Calculated properties

ωB97X-D3(BJ) run on gaseous Co(SiCl3)⁺, quartet, rearranged, cation of: (trichlorosilyl)cobalt (remark: a ground state's spin is unsure) finished: zero-point energy = 0.172 eV, lowest harmonic wavenumber = 72 cm-1, highest harmonic wavenumber = 682 cm-1
ωB97X-D3(BJ) run on gaseous NbOF3⁺, doublet, cation of: trifluorooxoniobium finished: zero-point energy = 0.252 eV, lowest harmonic wavenumber = 58 cm-1, highest harmonic wavenumber = 833 cm-1
ωB97X-D3(BJ) run on gaseous GaF2⁺, singlet, cation of: gallium difluoride finished: zero-point energy = 0.125 eV
ωB97X-D3(BJ) run on gaseous BH2(OH), name: hydroxyborane finished: zero-point energy = 0.966 eV, lowest harmonic wavenumber = 774 cm-1, highest harmonic wavenumber = 3881 cm-1